Simulation summary

Task: estimate the r²SCAN+rVV10 result for AgBrF5 [P-1].
Answer: net magnetic moment μ 0.00 μB per atom

Task: estimate the r2SCAN meta-GGA result for MnAl4 [Cm].
Answer: manganese 3d occupation number per atom 6.1, Mn 3d-band center vs. EF (occupied states) -2.17 eV, aluminum 3p occupation number per atom 2.2 and Al 3p-band center vs. EF (occupied states) -4.33 eV